Computed values

1. Si(111), with one CH3 on each top Si atom, recoil ejection of Si from the surface, kick along the outward normal to the Si atom, which has 4 Si-Si bonds to the surface and lies 3.09 Å below the highest atom, 1.15 nm² cell at 0 K: r2SCAN meta-GGA (remark: this method missed its lab check on differences between elements' cohesive energies) frozen-atom removal energy (to take neutral Si far away with every atom frozen) 9.21 eV
2. α-cristobalite SiO2(101) with 4.9 Si-CH3 per nm², recoil ejection of O from the surface, primary knock-on atom O, 2.45 Å deeper than the outermost atom, 2 O–Si bonds to the slab, directed along the normal toward vacuum, 1.63 nm² cell, 0 K: RPBE on r2SCAN geometries (remark: not checked against measurements) frozen-atom removal energy (to take neutral O far away with every atom frozen) 8.77 eV
3. rearranged form of bare β-Si3N4(0001), recoil ejection of N from the surface, kick 50° from the outward normal at a random open azimuth to the N atom, which has 2 N-Si bonds to the surface and is outermost, 1.50 nm² cell at 0 K: r2SCAN meta-GGA (remark: not checked against measurements) frozen-atom removal energy (to take neutral N far away with every atom frozen) 7.46 eV
4. (100)-oriented Si<sub>0.5</sub>Ge<sub>0.5</sub> (2×1 surface reconstruction, termination of 1 Cl/dimer atom), recoil ejection of GeCl from the surface, kick along the outward normal to the group GeCl as a whole, which has 1 Ge-Ge and 2 Ge-Si bonds to the surface and whose Ge lies 2.07 Å below the highest atom, 1.22 nm² cell at 0 K: HSE06 on r2SCAN geometries (remark: not checked against measurements) frozen-atom removal energy (to take neutral GeCl far away with every atom frozen) 5.30 eV
5. 4H-SiC(000-1), with one H on each top C atom, recoil ejection of CH from the surface, entire CH fragment knocked perpendicularly away from the surface, initially held by 3 C–Si bonds with its C atom 1.10 Å lower than the highest atom, lateral cell area 0.98 nm², 0 K: r2SCAN+rVV10 on r2SCAN geometries (remark: not checked against measurements) frozen-atom removal energy (to take neutral CH far away with every atom frozen) 10.64 eV
6. bare Cu(100), recoil ejection of Cu from the surface, kick along the outward normal to the Cu atom, which has 8 Cu-Cu bonds to the surface and is outermost, 1.01 nm² cell at 0 K: RPBE on r2SCAN geometries (remark: the same calculation in r2SCAN missed its lab check on differences between elements' cohesive energies) frozen-atom removal energy (to take neutral Cu far away with every atom frozen) 3.43 eV
7. initially bare TiN(100), then modified (N replaced by O: 1.4 per nm²), recoil ejection of TiO from the surface, kick along the outward normal to the group TiO as a whole with ligands that it shared with its neighbours, which has 4 Ti-N and 4 O-Ti bonds to the surface and whose Ti lies 0.20 Å below the highest atom, 0.71 nm² cell at 0 K: RPBE on r2SCAN geometries (remark: not checked against measurements) frozen-atom removal energy (to take neutral TiO far away with every atom frozen) 10.86 eV
8. rearranged form of amorphous InGaZnO4 with OH, recoil ejection of OH from the surface, center-of-mass impulse on OH along the outward normal, with its O atom 1.33 Å below the highest atom and 1 O-Ga bond to the substrate, cell area 1.16 nm², T = 0 K: RPBE on r2SCAN geometries (remark: not checked against measurements; a learned potential made the glass) frozen-atom removal energy (to take neutral OH far away with every atom frozen) 4.21 eV